r²SCAN+rVV10 gives a single Rh adatom at an A-type step on Rh(111) with Bi in every other edge site (remark: the adatom is metastable, as it's lower once it enters or rearranges the surface; the slab's magnetism may be an artefact; the added element's arrangement is assumed) an E(step foot) − E(terrace) of -0.964 eV. r²SCAN+rVV10 gives an isolated Ir adatom at the A step of stepped Cu(111) (square microfacet) (remark: the adatom is metastable, as it's lower once it enters or rearranges the surface) an E(step foot) − E(terrace) of -1.344 eV. RPBE gives Cu/Ru(0001) (single adatom, B step, triangular microfacet) an E(step foot) − E(terrace) of -0.408 eV. RPBE gives a single Ta adatom at a close-packed step of Mo(110) an E(step foot) − E(terrace) of -0.791 eV.